compound	space group	system	theory	remark	result
Mg3HfRh4(001)	P4/mmm	2 Mg termination above 2 Rh	r2SCAN	-	work function 2.93 eV
K3Os(SO2)(CN)4·H2O(010)	P-1	ONH termination above H	r2SCAN+rVV10	-	computed gap at face 2.64 eV
CoRu3	P-6m2	dilute S solute	r2SCAN	it replaces Co	heat of solution at saturation 1.50 eV; change of volume 3.4 Å³ per solute atom
PdGa5(110)	I4/mcm	a half-occupied layer of Ga termination above Ga	r2SCAN	-	surface energy 0.77 J/m²